Task: estimate the rev-vdW-DF2//r2SCAN+rVV10 result for HfCl4 adsorbed on a full inhibitor layer of 1,3-diisopropylimidazol-2-ylidene (bound by IiPr + H* → C9H17N2*; 0.7 per nm²) on amorphous SiO2 with 4.1 OH per nm² (1.45 nm² cell) (remark: not checked against measurements; includes a rearrangement of the surface; one patch of a glass that a learned potential made; the slab has a lower form).
Answer: molecular E_ads, negative for exothermic adsorption -2.12 eV